Calculated properties

r2SCAN predicts that SnPtS4 (C2/m) (-1% biaxial strain in the (100) plane) has a theoretical smallest direct gap of 1.461 eV.

PBE+D4 predicts that GaAlPSb (R3m, #160) has a theoretical smallest direct gap of 0.393 eV.

RPBE predicts that WMoO4 (Cm) (at 1.5 GPa) has a theoretical smallest direct gap of 1.351 eV.

GW (G₀W₀@PBE) predicts that wurtzite AlN (P6_3mc, #186) (+0.8% axial strain in the [0001] direction) has a theoretical smallest direct gap of 5.535 eV. When unstrained AlN (2H, P63mc) is measured, the band gap is 6.2 eV (direct).